Task: estimate the DFT-PBEsol result for HfTaC (R3m).
Answer: mean density of states in a window of roughly ±0.2 eV centred on EF 0.600 states/eV per atom and Fermi-surface average of vF 4.197 10⁵ m/s